Computed values

Crystal  Space group  System  Method  Remark  Result
Al2Y  Fd-3m  randomly placed Y atoms on Al sites, 5.9 per 100 lattice sites, or 9% of the Al sites, atoms at rest, averaged over directions  PBEsol + Kubo-Greenwood  not checked against measurements  residual resistivity 159 μΩ cm; residual resistivity per defect concentration 27 μΩ cm per % of sites
initially bare InP(110), after adsorbing 8.2 HCl per nm²  -  1.47 nm² cell  HSE06//r2SCAN+rVV10  a rebuilt layer, which a real surface needn't reach; r2SCAN+rVV10 missed its lab check on level shifts  highest occupied level of the slab's upper half (relative to vacuum) -6.88 eV; lowest unoccupied level of the slab's upper half (relative to vacuum) -4.62 eV
rhombohedral Sb2Te3  R-3m  Si on Sb's site  HSE06  this method missed its lab check  highest stable charge 0.00 e; lowest stable charge -1 e
amorphous In-Ga-Zn-O (In:Ga:Zn = 1:3:2)  -  O atom (bonded to 2 Ga and 1 Zn; 3.07 Å from the defect) at an O vacancy (charge 0; the missing O was bonded to 2 Ga and 1 Zn; nearest metals Ga at 1.5 Å, Ga at 1.8 Å, Zn at 2.7 Å, Ga at 3.4 Å and Zn at 3.5 Å)  r2SCAN  such values missed their lab check; a learned potential made the glass  quadrupole coupling C_Q of ¹⁷O -2.81 MHz; field-gradient asymmetry η 0.79
amorphous In-Ga-Zn-O (In:Ga:Zn = 1:2:1)  -  O atom (neighbours Ga at 1.86 Å (which has 4 O), Ga at 1.92 Å (5 O), In at 2.08 Å (6 O); 2.45 Å from the defect) at interstitial H (charge -1; as H on metal; nearest metals Zn at 1.7 Å, Ga at 1.9 Å, Ga at 2.5 Å, Ga at 2.8 Å and Zn at 3.1 Å)  r2SCAN  such values missed their lab check; a learned potential made the glass; usually not the lowest form at this charge; includes a lasting rearrangement of the glass  quadrupole coupling C_Q of ¹⁷O 4.34 MHz; field-gradient asymmetry η 0.72
gaseous BF2Br  -  name: bromodifluoroborane  PBE0-D3(BJ)//ωB97X-D3(BJ)  -  vertical ionization energy 11.70 eV; adiabatic ionization energy 11.37 eV
Rh growth on Rh(211) by thermal ALD, half-cycle A: Rh(CH2CHCH2)3, half-cycle B: O2  -  doses: 10 Pa for 2 s then 100 Pa for 10 s, with 5 s purges  a mean-field microkinetic model on rev-vdW-DF2 (worse than guessing on published processes)  this model missed its lab check; every site acts as a step edge in the model; the precursor already loosens a ligand as it lands; the model has no sink for the precursor's carbon, so any that stays limits growth; saturation is unsure, as dense layers rebuild the surface; self-limited growth  net Rh growth per cycle (300 °C) 2.3 atoms/nm²; net Rh growth per cycle (400 °C) 1.9 atoms/nm²
InLa2Si2  Pbam, no. 55  after r2SCAN structural relaxation, unit cell with c < a < b  PBEsol  -  ballistic conductance per area (across the (001) plane) 0.328 ×10¹⁵ S/m²; ballistic conductance per area (across the (100) plane) 0.150 ×10¹⁵ S/m²; ballistic conductance per area (across the (010) plane) 0.182 ×10¹⁵ S/m²; ballistic conductance per area (across the (110) plane) 0.158 ×10¹⁵ S/m²; ballistic conductance per area (across the (101) plane) 0.291 ×10¹⁵ S/m²; ballistic conductance per area (across the (011) plane) 0.318 ×10¹⁵ S/m²
Ce-substituted anatase TiO2 (1 Ce on Ti sites per 16 formula units)  -  stress-free, space group C2, the ideal anatase cell's axes a ≤ b  LDA  not checked against measurements; includes local shifts around the defects  mean polar displacement of Ti along a 0.001 Å; mean polar displacement of Ti along b 0.001 Å; mean polar displacement of Ti along c 0.000 Å; ionic polarization from formal charges 0.2 μC/cm²
ZnLiGe  P-6m2, no. 187  structure optimized with r2SCAN  PBEsol  -  product ρλ of resistivity and mean free path (constant mean free path, along a) 20.0 ×10⁻¹⁶ Ω m²; product ρλ of resistivity and mean free path (constant mean free path, along c) 48.9 ×10⁻¹⁶ Ω m²; product ρλ of resistivity and mean free path (constant mean free path, from the conductivity's mean over directions) 24.9 ×10⁻¹⁶ Ω m²
the gas-phase reaction GeMe2(OMe)2 → GeMe(OMe)2 + Me  -  -  a collision-limit estimate on ωB97M-V//PBE0-D3(BJ)  not checked against measurements  log10 of an upper bound on the high-pressure rate constant in s⁻¹ (200 °C) -18.4; log10 of an upper bound on the high-pressure rate constant in s⁻¹ (300 °C) -11.9; log10 of an upper bound on the high-pressure rate constant in s⁻¹ (400 °C) -7.3
ScAl3  Pm-3m, no. 221  suspended (100)-oriented film, 1.02 nm in thickness,, conduction along [011] at 300 K, ordered array of 6 oxygen adatoms per nm² on the upper face of 5 atomic layers ending in aluminum on both sides  r2SCAN  not checked against measurements  ballistic conductance per width 5.76 G₀/nm; ballistic conductance per cross-sectional area 0.437 ×10¹⁵ S/m²; ratio to the bulk's ballistic conductance per area 0.765; ratio to the bulk's conductivity (at the same constant relaxation time) 0.663; ratio to the clean film's ballistic conductance (along the same crystal direction) 0.830